DFT results

Compound & Space group & Case & Method & Remark & Effective mass of electrons [m0] & expt. \\
\hline
Ta2NbVO10 & Pm & - & PBEsol & doubtful & 2.57 & - \\
B1 Ga3 N8 Sc4 & Pm & - & GLLB-SC & - & 0.34 & - \\
marcasite FeS2 & Pnnm & +3% biaxial strain in the (001) plane & LDA & - & 1.44 & - \\
Cd1 Mg1 O4 Zn2 & Amm2 & ε_biax = +1.2% in the (001) plane & PBEsol+D3 & - & 0.18 & - \\
ZnS & P63mc & -0.8% biaxial strain in the (0001) plane & PBEsol & - & 0.17 & unstrained ZnS (phase not stated): electron mass 0.28 m_e (300 K) \\
Ge5 N8 Si1 & I-4 & - & PBEsol & - & 0.24 & - \\
Cl1 F1 Ge1 & P4/nmm & - & PW91 & - & 0.50 & - \\
As1 Mn1 Na1 & P4/nmm & ε_biax = +1.2% in the (110) plane & LDA & doubtful: the gap is so narrow that the bands may be inverted & 1.47 & - \\
Al3GaO6 & Cm & -4.5% biaxial strain in the (010) plane, other dimensions held & PBEsol & - & 0.37 & - \\
Hf1 Se8 Zr3 & Pmm2 & - & PBEsol & doubtful: the gap is so narrow that the bands may be inverted & 0.50 & - \\
Cl4 Hf1 & P2/c & -3% uniaxial strain parallel to [001] & PBE+D3(BJ) & doubtful & 2.60 & - \\
Cd1 O6 Sr2 Te1 & C2/m & fixed Sr2MgTeO6 cell & PBE & - & 0.42 & - \\
Pb2 S1 Se1 & R3m & - & PBEsol & - & 0.54 & - \\
In2GeSiO7 & Cm & - & PBEsol & - & 0.30 & - \\
Cd1 O7 Zn6 & Imm2 & (010) in-plane biaxial strain of +2.4%, no out-of-plane cell relaxation & LDA & doubtful: the gap is so narrow that the bands may be inverted & 0.06 & - \\
Co1 Mn1 Nb2 Sb2 & R3m & - & LDA & doubtful: the gap is so narrow that the bands may be inverted & 0.29 & - \\